Computed values

Formula & System & Method & Remark & Fermi-referenced Ru 3d5/2 XPS binding energy calibrated to a single measured peak [eV] & Ru 3d5/2 binding energy shift relative to the substrate peak [eV] \\
\hline
Ru(0001)-p(2×2)-O (θ = 1/4, hcp sites) & surface Ru atom (bonded to 9 Ru, and to Si of the adsorbate; 1.2 Å below the adsorbate-free surface's top heavy atom) beside reacted SiI4 (split into ISi (on O and Ru) and 3 × I (on Ru)), coverage 0.99 per nm² & PBEsol ΔSCF on r2SCAN+rVV10 geometries & its lab check passed, but had no case like this; other products may be lower & 279.76 & -0.24 \\